diffusion of the pair of substitutional O and a vacancy on N sites along the Σ5 (210)[001] symmetric tilt grain boundary in rock-salt TiN by RPBE (remark: not checked against measurements) => segregation energy relative to the same defect in bulk TiN (negative = favourable) -0.30 eV